DFT results

B- and P-doped silica glass with B:P:Si = 3:2:14 (simulated as Si₂₈B₆P₄O₇₅), reaction B-O + H2 → B-H + H-O of one molecule with one B-O bond, at one 1.37 Å bond picked for a low transition state, with the attacked B bonded to 3 O, and the leaving O to 1 B and 1 Si at an angle of 129° to the bond, in the product
functional: r2SCAN+rVV10
remark: the glass is a bond-switching model
net Bader charge of the boron atom under attack: 2.27 e
Bader charge on the leaving O atom: -1.48 e
Bader charge of the molecule's attacking hydrogen: -0.65 e
net Bader charge on the transferring H: 0.69 e

B-doped silica glass with B/Si = 4/15 (simulated as Si₃₀B₈O₇₂), reaction B-O + HF → B-F + H-O of one molecule with one B-O bond, at the TS of one bond taken as typical, 1.36 Å long, attacked B 3-fold coordinated by O, leaving O attached to 1 B and 1 Si at 143° from the bond
functional: r2SCAN+rVV10
remark: the glass is a bond-switching model
net Bader charge of the boron atom under attack: 2.44 e
Bader charge on the leaving O atom: -1.56 e
q_Bader(F of the molecule): -0.78 e
net Bader charge on the transferring H: 0.69 e